- Ta3BiO9 in P2_1/m, (10-1) surface, outermost layer Bi, subsurface 2 O, from the bulk band edges: DFT-HSE06 electron affinity 2.93 eV
- Ba3Sb2O6 in P-1, (001) surface, outermost layer Ba, subsurface Sb, from the bulk band edges: DFT-HSE06 electron affinity 0.47 eV
- Ca3SiO in Pnma, (010) surface, ending in half a plane of Ca over CaSi, from the bulk band edges: DFT-r2SCAN (remark: The ionisation energy lies outside the usual range, so it may be wrong) electron affinity 1.71 eV
- Ag5SiO4 in Pnnm, (110) surface, outermost layer 2 O (out of Ag2O2), subsurface 2 Ag (out of Ag2O2) and Si, from the bulk band edges: DFT-HSE06 electron affinity 5.14 eV
- Ba2P2O7 in Pnma, (101) surface, ending in Ba over BaO2 and PO3, from the bulk band edges: DFT-HSE06 electron affinity -1.82 eV
- MgAlON in Pca21, (100) surface, ending in MgAlN over O, from the bulk band edges: DFT-HSE06 electron affinity 1.64 eV
- CoSn(BO3)2 in R-3, (10-14) surface, ending in 2 O over CoSnB2O2, from the bulk band edges: r2SCAN+U electron affinity 3.77 eV
- C12H8Hg2I4N6 in P-1, (100) surface, ending in I over H, CH, CH, C, N and Hg, from the bulk band edges: r2SCAN+rVV10 electron affinity 5.17 eV
- HgCuAgSiS4 in I-4, (001) surface, outermost layer Ag (out of AgCu), subsurface 2 S, from the bulk band edges: DFT-HSE06 electron affinity 4.00 eV
- Na2Cr2O7 in P-1, (011) surface, ending in half a plane of O over O, Cr, half a plane of O and Na2CrO3, from the bulk band edges: DFT-r2SCAN electron affinity 5.34 eV
- Sn2BaS4 in Pnma, (100) surface, outermost layer Ba, subsurface 2 S, from the bulk band edges: DFT-HSE06 electron affinity 2.47 eV
- C24H32CuN4O6 in P-1, (100) surface, outermost layer H (out of CH3), subsurface H (out of CH2), CH (out of CH2), H, CO, CH2 (out of CH3) and H, from the bulk band edges: DFT-HSE06 electron affinity 2.17 eV
- AlGaCu2S4 in I-4, (101) surface, outermost layer S, subsurface Al, S and Ga, from the bulk band edges: DFT-HSE06 electron affinity 3.63 eV
- Sn2PtRuNb2 in I-42d, (110) surface, outermost layer Sn2PtRuNb2, subsurface Sn2PtRuNb2, from the bulk band edges: DFT-r2SCAN electron affinity 3.93 eV
- Sr2YOsO6 in P21/c, (010) surface, ending in O over O and Sr, from the bulk band edges: DFT-HSE06 electron affinity 3.39 eV
- SnGa2O4 in Ama2, (010) surface, outermost layer a half layer of O, subsurface Sn, from the bulk band edges: DFT-HSE06 electron affinity 3.39 eV
- arsenic triselenide in C2/m, (100) surface, outermost layer Se, subsurface As, from the bulk band edges: r2SCAN+rVV10 electron affinity 4.48 eV
- strontium bismuth tantalate in I4/mmm, (101) surface, outermost layer a half layer of O, subsurface Bi, from the bulk band edges: DFT-HSE06 electron affinity 3.34 eV [experiment: SrBi2Ta2O9 (Cmc21): electron affinity = 3.4 eV (film, XPS)]
- InLaF6 in Fm-3m, (210) surface, outermost layer F, subsurface F and LaInF2, from the bulk band edges: DFT-r2SCAN electron affinity 2.60 eV
- Ga2GeSe in I-42d, (101) surface, outermost layer a half layer of Ga, subsurface Ge, from the bulk band edges: DFT-HSE06 electron affinity 3.81 eV
- monoclinic WCaSr2O6, (10-1) surface, outermost layer O, subsurface O and O, from the bulk band edges: DFT-r2SCAN electron affinity 2.78 eV
- SnCrMnO6 in P4_2nm, (110) surface, outermost layer 2 O, subsurface O, from the bulk band edges: r2SCAN+U electron affinity 6.29 eV
- BiLaSrBaO6 in P-1, (001) surface, outermost layer O, subsurface O and LaBi, from the bulk band edges: DFT-HSE06 electron affinity 2.28 eV
- TlSbTe2 in R-3m, (10-14) surface, ending in Te over TlSb, from the bulk band edges: DFT-HSE06 electron affinity 4.10 eV